Computed values

Within HSE06-D3(BJ)//r²SCAN+rVV10, the reaction [C4H10O3Si]H* + MoCl5 → [C4H10O3Si]MoCl4* + HCl at a full inhibitor layer of butyltrihydroxysilane (bound by Si(nBu)(OH)3 + NH2* → SiC4H11O3* + NH3; 3.4 per nm²) on amorphous Si3N4, surface groups: 4.3 NH2/nm² + 4.3 NH/nm² (lateral cell area: 1.16 nm²) (remark: not checked against measurements; from a constrained structure, not a true saddle; its edge-sharing tetrahedra may be unusually reactive; one patch of a glass that a learned potential made; the slab has a lower form) is found to have a ΔE‡ relative to the separated reactants of 0.35 eV. The reaction O-H* + Hf(NMe2)4 → O-Hf(NMe2)3* + HNMe2 (Hf(NMe2)4 = tetrakis(dimethylamido)hafnium) at a full inhibitor layer of 1-octanethiol (bound by OctSH + OH* → C8H17S* + H2O; 4.2 per nm²), less one molecule per cell, on non-crystalline HfO2 with 6.7 surface OH groups per square nanometer (10 Pa gas pressure, 1.19 nm² cell) was studied in transition-state theory on r²SCAN+rVV10 (remark: not checked against measurements; an unconfirmed saddle; one patch of a glass that a learned potential made; with estimated vibrations), where its log10 of the pre-exponential factor for the reaction from the adsorbed state in s⁻¹ at 250 °C equals 9.9 and its log10 of the surface reaction rate constant relative to the adsorbed state, k in s⁻¹, T = 250 °C equals -6.7. Within transition-state theory on r²SCAN+rVV10, (1,3-cyclohexadiene)(p-cymene)ruthenium adsorbed on a full inhibitor layer of acetylacetone (enol) (bound by Hacac → C5H7O2* + ½ H2; 3.4 per nm²), less one molecule per cell, on bare TiN(100) surface (10 Pa gas pressure, 1.78 nm² cell) (remark: not checked against measurements; its electronic state is in doubt; with estimated vibrations) is found to have a log10 θ_eq of the intact molecule at 250 °C, neglecting reactions of -9.7. The reaction Ru(tmm)(CO)3 → Ru(tmm)(CO)2* + CO* (Ru(tmm)(CO)3 = tricarbonyl(trimethylenemethane)ruthenium) at a full inhibitor layer of aniline (bound by aniline → C6H6N* + ½ H2; 5.4 per nm²), less one molecule per cell, on clean Cu(111) (10 Pa gas pressure, 1.48 nm² cell) was studied in transition-state theory on rev-vdW-DF2//r²SCAN+rVV10 (remark: not checked against measurements; a surface atom is drawn up, over an unknown barrier; from a constrained structure, not a true saddle; with estimated vibrations), where its log10 of the surface reaction rate constant relative to the adsorbed state, k in s⁻¹, T = 250 °C equals -17.5. Within transition-state theory on optB88-vdW//r²SCAN+rVV10, the reaction Hf(NMe2)4 → Hf(NMe2)3* + NMe2* (Hf(NMe2)4 = tetrakis(dimethylamido)hafnium) at a full inhibitor layer of dichlorodimethylsilane (bound by SiMe2Cl2 → SiC2H6* + 2 Cl*; 2.0 per nm²) on clean W(110) (10 Pa gas pressure, 1.48 nm² cell) (remark: not checked against measurements; the inhibitors move aside, over an unknown barrier; with estimated vibrations) is found to have a log10 of the surface reaction rate constant relative to the adsorbed state, k in s⁻¹, T = 250 °C of 1.4. Within transition-state theory on optB88-vdW//r²SCAN+rVV10, the reaction MoO2Cl2 → MoO2Cl2* (between the inhibitors) at a full inhibitor layer of CF3C2H4SH (bound by CF3C2H4SH → C3H4SF3* + ½ H2; 5.9 per nm²) on clean Mo(110) (10 Pa gas pressure, 1.54 nm² cell) (remark: not checked against measurements; from a constrained structure, not a true saddle; its electronic state is in doubt; the inhibitors move aside, over an unknown barrier; the top may be a constrained point on the way into the layer; with estimated vibrations) is found to have a log10 of the surface reaction rate constant relative to the adsorbed state, k in s⁻¹, T = 400 °C of -13.1. Within optB88-vdW//r²SCAN+rVV10, the reaction C6H15Si* + H2O → C6H16OSi + H* at a full inhibitor layer of butyl(dimethylamino)dimethylsilane (bound by SiMe2(nBu)(NMe2) + H* → SiC6H15* + C2H7N; 2.1 per nm²) on non-crystalline SiO2 with 4.1 surface OH groups per square nanometer (lateral cell area: 1.45 nm²) (remark: r2SCAN+rVV10 missed its lab check on layers' densities and losses; a higher saddle may lie on the way; one patch of a glass that a learned potential made; the slab has a lower form) is found to have an activation barrier relative to the adsorbed state of 1.35 eV and a ΔE‡ relative to the separated reactants of 0.86 eV. The reaction MoO2(acac)2 → MoO2(acac)* + acac* (opening one of the surface's Si-Si bonds; MoO2(acac)2 = bis(acetylacetonato)dioxomolybdenum) on Si(100)-(2×1) with two H per dimer, one on each dimer atom (lateral cell area: 2.36 nm²) was studied in optB88-vdW//r²SCAN+rVV10 (remark: not checked against measurements), where its E(adsorbed products) − E(separated reactants) equals -0.45 eV. The reaction O-[C4H12NSi]* + WF6 → O-WF5* + [C4H12NSi]F at a full inhibitor layer of bis(dimethylamino)dimethylsilane (bound by SiMe2(NMe2)2 + H* → SiC4H12N* + C2H7N; 1.8 per nm²) on amorphous Al2O3 with 7.2 OH per nm² (1.11 nm² cell, gas at 10 Pa) was studied in transition-state theory on r²SCAN+rVV10 (remark: not checked against measurements; an unconfirmed saddle; one patch of a glass that a learned potential made; the slab has a lower form; with estimated vibrations), where its log10 of the pre-exponential factor for the reaction from the adsorbed state in s⁻¹ at 400 °C equals 10.6 and its log10 of the surface reaction rate constant relative to the adsorbed state, k in s⁻¹, T = 400 °C equals 2.0. Within r²SCAN+rVV10, the reaction C5H5N* + H2O → C5H5NO + 2 H* at a full inhibitor layer of pyridine (bound by pyridine → C5H4N* + H*; 2.0 per nm²) on amorphous MoO3 with 4.1 OH per nm² (a model of molybdenum's native oxide) (1.46 nm² cell) (remark: this method missed its lab check on layers' densities and losses; one patch of a glass that a learned potential made) is found to have an overall reaction energy, separated reactants to separated products of 0.94 eV and a reaction energy from the separated reactants to the separated products, with the surface annealed of 0.76 eV. Within r²SCAN+rVV10, the reaction O-H* + Ru(tmm)(CO)3 → O-Ru(CO)3(tmm·H)* (Ru(tmm)(CO)3 = tricarbonyl(trimethylenemethane)ruthenium) at a full inhibitor layer of aniline (bound by aniline + OH* → C6H6N* + H2O; 3.6 per nm²), less one molecule per cell, on wurtzite-structure (B4) CoO(0001) with 5.7 bridging OH per nm², standing in for the native oxide of cobalt (lateral cell area: 1.40 nm²) (remark: not checked against measurements; other bonds change too) is found to have an E(adsorbed products) − E(separated reactants) of -0.09 eV. Within transition-state theory on optB88-vdW//r²SCAN+rVV10, the reaction C4H11OSi* + H2 → SiMe3(OMe) + H* at a full inhibitor layer of methoxytrimethylsilane (bound by SiMe3(OMe) → SiC4H11O* + ½ H2; 2.5 per nm²) on clean Ru(0001) (10 Pa gas pressure, 1.57 nm² cell) (remark: r2SCAN+rVV10 missed its lab check on layers' densities and losses; a barrierless path may exist; a higher saddle may lie on the way; some of the layer's molecules broke further as it was packed; the loss may only thin the layer) is found to have a base-10 logarithm of the per-site net rate in s⁻¹ at 150 °C, assuming no competing reactions of 0.0, a base-10 logarithm of the per-site net rate in s⁻¹ at 250 °C, assuming no competing reactions of 0.8, a base-10 logarithm of the per-site net rate in s⁻¹ at 350 °C, assuming no competing reactions of 1.3 and a base-10 logarithm of the per-site net rate in s⁻¹ at 450 °C, assuming no competing reactions of 1.6. The initial uptake of tris(acetylacetonato)ruthenium with no inhibitor on bare Ru(0001) versus amorphous Ta2O5 with 4.7 OH per nm² (precursor at 10 Pa) was studied in transition-state theory on optB88-vdW//r²SCAN+rVV10 (no better than guessing on published processes) (remark: r2SCAN+rVV10 missed its lab check on sticking probabilities; first steps on ideal surfaces, not a film's selectivity; one patch of a glass that a learned potential made; the slab has a lower form; this approach missed its lab check on selectivity; uptake on Ru(0001) may be too high), where its log10[uptake rate on Ru(0001) / uptake rate on Ta2O5] at 150 °C equals 0.0 and its log10[uptake rate on Ru(0001) / uptake rate on Ta2O5] at 350 °C equals 5.4.